With PBEsol, we obtain for Si: the Si(001) surface with 1 N and 1 H added, and 3 Si removed, structure 7ea3ee an energy referenced to the starting point of 1.08 eV.
With r²SCAN, we obtain for HfO2: polar orthorhombic HfO2 with 1 O and 2 Ti added, and 2 Hf removed, in charge state −2, structure 932e7e an energy referenced to the starting point of -0.32 eV.
With PBEsol, we obtain for SiO2: α-quartz with 3 C and 1 H added, and 3 Si removed, in charge state +1, structure 8375c4 an energy referenced to the starting point of -10.12 eV.
With PBEsol, we obtain for SiC: 4H-SiC with 1 C, 1 O and 1 P added, in charge state −1, structure 0e2bc9 an energy referenced to the starting point of 0.12 eV.
Calculations on MgO: MgO with 1 C, 1 O and 3 H added, and 1 Mg removed, in charge state +1, structure e3c2f1 with PBEsol yield an energy referenced to the starting point of -0.26 eV.